amorphous HfO2 bearing 6.7 OH per nm², with adsorbed SF6, 0.84 intact molecules per nm² by r2SCAN+rVV10 (remark: one small patch, and a learned potential made the glass) => slab deformation energy 0.01 eV, adsorbate contribution to the deformation energy 0.00 eV, adsorbate-surface interaction energy E_int at the adsorbed geometry -0.49 eV, Ec^nl contribution to E_ads -0.36 eV
Ta(NtBu)(NEt2)3 adsorbed on bare monoclinic ZrO2(-111), 0.56 intact molecules per nm² by r2SCAN+rVV10 (remark: at best metastable, as a reacted form is lower in r2SCAN+rVV10) => slab deformation energy 1.32 eV, adsorbate contribution to the deformation energy 3.08 eV, adsorbate-surface interaction energy E_int at the adsorbed geometry -7.28 eV, Ec^nl contribution to E_ads -1.50 eV